DFT results

Crystal & Symmetry & System & Theory & Result & measured \\
\hline
monoclinic Ni$_2$PdPtSi$_4$ & Pm & - & GGA-PBEsol & unit-cell parameter a 5.357 angstrom; lattice constant b 3.436 angstrom; unit-cell parameter c 5.803 angstrom; ρ$_{calc}$ 8.258 g/cc; average nearest-neighbor distance 2.339 angstrom; cell angle beta (conventional cell) 90.03 ° & - \\
TiGeSi2N4O2 & P1 & -1% uniaxial strain along [010] & GGA-PBE & unit-cell parameter a 5.104 angstrom; lattice constant b 5.455 angstrom; unit-cell parameter c 5.542 angstrom; ρ$_{calc}$ 3.200 g/cc; average nearest-neighbor distance 1.711 angstrom; shortest Ge nearest-neighbour distance 1.783 angstrom & - \\
WPt3 & I4/mmm & -0.75% biaxial strain in the (001) plane & GGA-PBE & unit-cell parameter a 3.890 angstrom; unit-cell parameter c 8.150 angstrom; ρ$_{calc}$ 20.71 g/cc; average nearest-neighbor distance 2.750 angstrom; shortest W nearest-neighbour distance 2.750 angstrom; longest center-to-vertex distance in the W coordination polyhedron 2.817 angstrom & - \\
monoclinic SnGaAlCd$_3$O$_8$ & Cm & (010)-plane biaxial strain: +2% & GGA-PBE & unit-cell parameter a 18.71 angstrom; lattice constant b 3.304 angstrom; unit-cell parameter c 6.083 angstrom; ρ$_{calc}$ 6.060 g/cc; average nearest-neighbor distance 2.043 angstrom; shortest Al nearest-neighbour distance 1.920 angstrom & - \\
triclinic V$_4$AgLuO$_{12}$ & P-1 & - & GGA-PBEsol & unit-cell parameter a 5.565 angstrom; lattice constant b 7.095 angstrom; unit-cell parameter c 7.154 angstrom; ρ$_{calc}$ 4.278 g/cc; average nearest-neighbor distance 1.761 angstrom; shortest O nearest-neighbour distance 1.617 angstrom & - \\
YTaO4 & P-4m2 & at 4 GPa & GGA-PBEsol & unit-cell parameter a 3.529 angstrom; unit-cell parameter c 5.284 angstrom; ρ$_{calc}$ 8.422 g/cc; average nearest-neighbor distance 2.088 angstrom; shortest O nearest-neighbour distance 2.014 angstrom; longest center-to-vertex distance in the O coordination polyhedron 2.531 angstrom & YTaO4 (phase not stated) at ambient pressure: density = 7.5 g/cm³ (Nb-activated phosphor) \\
Zn4FeGaO7 & P63/mmc & - & PBE+U & unit-cell parameter a 3.257 angstrom; unit-cell parameter c 33.35 angstrom & - \\
rhombohedral HfTi$_3$CP$_3$ & R3m & under uniaxial strain of -1.5% in the [0001] direction & GGA-PBE & unit-cell parameter a 3.440 angstrom; unit-cell parameter c 34.30 angstrom; ρ$_{calc}$ 6.051 g/cc; average nearest-neighbor distance 2.404 angstrom; shortest P nearest-neighbour distance 2.442 angstrom; longest center-to-vertex distance in the P coordination polyhedron 2.575 angstrom & - \\